With DFT (r2SCAN), we obtain for KYSiS4 (space group P21) a field gradient Vzz (K) of 0.86 ×10²¹ V/m², a field gradient's asymmetry (K) of 0.44, a quadrupole coupling size (K) of 1.26 MHz, a highest NQR line (K) of 0.648 MHz, a field gradient Vzz (Y) of 3.76 ×10²¹ V/m² and a field gradient's asymmetry (Y) of 0.83. Calculations on KYRuH₆ (space group F4̄3m) with DFT (r2SCAN) yield a field gradient Vzz (K) of 0.00 ×10²¹ V/m², a field gradient Vzz (Y) of 0.00 ×10²¹ V/m², a field gradient Vzz (Ru) of 0.00 ×10²¹ V/m², a field gradient Vzz (H) of 0.85 ×10²¹ V/m², a field gradient's asymmetry (H) of 0.06 and a quadrupole coupling size (H) of 0.059 MHz. With DFT (r2SCAN), we obtain for YCoC2 (space group Cmcm) a field gradient Vzz (Y) of 5.80 ×10²¹ V/m², a field gradient's asymmetry (Y) of 0.95, a field gradient Vzz (Co) of 2.55 ×10²¹ V/m², a field gradient's asymmetry (Co) of 0.55, a quadrupole coupling size (Co) of 25.9 MHz and a highest NQR line (Co) of 5.37 MHz. Calculations on Sr₂ScGeS₅ (space group Cmc2₁) with DFT (r2SCAN) yield a field gradient Vzz (Sc) of 2.52 ×10²¹ V/m², a field gradient's asymmetry (Sc) of 0.96, a quadrupole coupling size (Sc) of 13.4 MHz, a highest NQR line (Sc) of 2.59 MHz, a field gradient Vzz (Ge) of -8.27 ×10²¹ V/m² and a field gradient's asymmetry (Ge) of 0.79. Calculations on HgZn2In2I6 (space group P-1) with r²SCAN+rVV10 yield a field gradient Vzz (Zn) of -4.00 ×10²¹ V/m², a field gradient's asymmetry (Zn) of 0.75, a quadrupole coupling size (Zn) of 11.8 MHz, a highest NQR line (Zn) of 3.26 MHz, a field gradient Vzz (In) of -5.28 ×10²¹ V/m² and a field gradient's asymmetry (In) of 0.74. Calculations on lutetium orthotantalate (space group P2₁/c) with DFT (r2SCAN) yield a field gradient Vzz (Lu) of 13.1 ×10²¹ V/m², a field gradient's asymmetry (Lu) of 0.86, a quadrupole coupling size (Lu) of 1102 MHz, a highest NQR line (Lu) of 217 MHz, a field gradient Vzz (Ta) of 11.1 ×10²¹ V/m² and a field gradient's asymmetry (Ta) of 0.94. Calculations on Hf₃SiC (space group Cmcm) with DFT (r2SCAN) yield a field gradient Vzz (Si) of -0.83 ×10²¹ V/m², a field gradient's asymmetry (Si) of 0.68, a field gradient Vzz (C) of -0.49 ×10²¹ V/m² and a field gradient's asymmetry (C) of 0.26. With r²SCAN+rVV10, we obtain for C₁₁H₁₄AuCl₄NOS (space group P1̄) a field gradient Vzz (N) of 2.84 ×10²¹ V/m², a field gradient's asymmetry (N) of 0.47, a quadrupole coupling size (N) of 1.40 MHz, a highest NQR line (N) of 1.22 MHz, a field gradient Vzz (O) of -18.5 ×10²¹ V/m² and a field gradient's asymmetry (O) of 0.88. Calculations on Pt₇Ga (space group Fm3̄m) with DFT (r2SCAN) yield a field gradient Vzz (Ga) of 0.00 ×10²¹ V/m². Calculations on Y3HgCd3Ga2 (space group P-62m) with DFT (r2SCAN) yield a field gradient Vzz (Y) of -4.60 ×10²¹ V/m², a field gradient's asymmetry (Y) of 0.58, a field gradient Vzz (Cd) of 3.35 ×10²¹ V/m², a field gradient's asymmetry (Cd) of 0.35, a field gradient Vzz (Ga) of -6.20 ×10²¹ V/m² and a field gradient's asymmetry (Ga) of 0.00. With DFT (r2SCAN), we obtain for Mo6FeNi3N2 (space group P21) a field gradient Vzz (Fe) of -2.73 ×10²¹ V/m² and a field gradient's asymmetry (Fe) of 0.14. With r²SCAN+rVV10, we obtain for Li2Pb2NpO6 (space group P-3) a field gradient Vzz (Li) of 0.197 ×10²¹ V/m², a field gradient's asymmetry (Li) of 0.00, a quadrupole coupling size (Li) of 0.191 MHz, a highest NQR line (Li) of 0.095 MHz, a field gradient Vzz (Pb) of -37.5 ×10²¹ V/m² and a field gradient's asymmetry (Pb) of 0.00. Calculations on CdHPO3 (space group R-3) with DFT (r2SCAN) yield a field gradient Vzz (P) of -1.33 ×10²¹ V/m² and a field gradient's asymmetry (P) of 0.09. Calculations on Hf4AgAu (space group P4/mmm) with DFT (r2SCAN) yield a field gradient Vzz (Ag) of -7.46 ×10²¹ V/m² and a field gradient's asymmetry (Ag) of 0.00. With DFT (r2SCAN), we obtain for crawfordite (Na₃Sr(CO₃)(PO₄)) a field gradient Vzz (P) of -0.53 ×10²¹ V/m² and a field gradient's asymmetry (P) of 0.43. With DFT (r2SCAN), we obtain for TmRuSi (space group Pnma) a field gradient Vzz (Ru) of 5.90 ×10²¹ V/m², a field gradient's asymmetry (Ru) of 0.28, a quadrupole coupling size (Ru) of 65.6 MHz, a highest NQR line (Ru) of 19.4 MHz, a field gradient Vzz (Si) of 2.25 ×10²¹ V/m² and a field gradient's asymmetry (Si) of 0.26. With r²SCAN+rVV10, we obtain for CsAg₂ClF₂ (space group P2₁/m) a field gradient Vzz (Cs) of -3.27 ×10²¹ V/m², a field gradient's asymmetry (Cs) of 0.88, a quadrupole coupling size (Cs) of 0.271 MHz, a highest NQR line (Cs) of 0.053 MHz, a field gradient Vzz (Ag) of 4.52 ×10²¹ V/m² and a field gradient's asymmetry (Ag) of 0.74. Calculations on Pa₂FePt₃Si₄ (space group P4̄m2) with DFT (r2SCAN) yield a field gradient Vzz (Fe) of -2.30 ×10²¹ V/m² and a field gradient's asymmetry (Fe) of 0.00. With r²SCAN+rVV10, we obtain for C₁₀H₁₆Cu₂I₂NP (space group P1̄) a field gradient Vzz (N) of -6.00 ×10²¹ V/m², a field gradient's asymmetry (N) of 0.04, a quadrupole coupling size (N) of 2.96 MHz, a highest NQR line (N) of 2.25 MHz, a field gradient Vzz (P) of -8.74 ×10²¹ V/m² and a field gradient's asymmetry (P) of 0.28. Calculations on ErMn₆Ge₆ (space group P6/mmm) with DFT (r2SCAN) yield a field gradient Vzz (Mn) of -4.33 ×10²¹ V/m², a field gradient's asymmetry (Mn) of 0.72, a quadrupole coupling size (Mn) of 34.6 MHz and a highest NQR line (Mn) of 9.59 MHz. Calculations on Mg₅Ag (space group R32) with DFT (r2SCAN) yield a field gradient Vzz (Ag) of 0.72 ×10²¹ V/m² and a field gradient's asymmetry (Ag) of 0.00. Calculations on Cs₆Ho₂₁S₃₄Cl (space group C2/m) with r²SCAN+rVV10 yield a field gradient Vzz (Cl) of 0.035 ×10²¹ V/m², a field gradient's asymmetry (Cl) of 0.47, a quadrupole coupling size (Cl) of 0.070 MHz and a highest NQR line (Cl) of 0.036 MHz. Calculations on ordered Ta₀.₅Nb₀.₅Pd₂ (space group Pmmm) with DFT (r2SCAN) yield a field gradient Vzz (Ta) of -4.98 ×10²¹ V/m², a field gradient's asymmetry (Ta) of 0.56, a quadrupole coupling size (Ta) of 382 MHz, a highest NQR line (Ta) of 79.1 MHz, a field gradient Vzz (Nb) of -3.48 ×10²¹ V/m² and a field gradient's asymmetry (Nb) of 0.74. With DFT (r2SCAN), we obtain for elpasolite Rb₂NaYF₆ (space group Fm3̄m) a field gradient Vzz (Rb) of 0.00 ×10²¹ V/m², a field gradient Vzz (Na) of 0.00 ×10²¹ V/m², a field gradient Vzz (Y) of 0.00 ×10²¹ V/m², a field gradient Vzz (F) of 0.20 ×10²¹ V/m² and a field gradient's asymmetry (F) of 0.00.